First-principles data

compound & space group & functional & remark & result \\
\hline
Ga$_{2}$InSn & Fm$\bar{3}$m & AM05 & doubtful & density of states within about 0.2 eV of the Fermi level 0.385 states/eV per atom \\
Li$_{2}$SbTe & Amm2 & LDA+SOC & - & density of states within about 0.2 eV of the Fermi level 0.257 states/eV per atom; mean Fermi velocity 10.63 10⁵ m/s \\
Au5In & P4/mmm & LDA & - & density of states within about 0.2 eV of the Fermi level 0.359 states/eV per atom \\
PtTa$_{5}$ & C2/m & HSE06 & doubtful: the k-mesh, or the interpolation on it, may be too coarse & density of states within about 0.2 eV of the Fermi level 0.494 states/eV per atom \\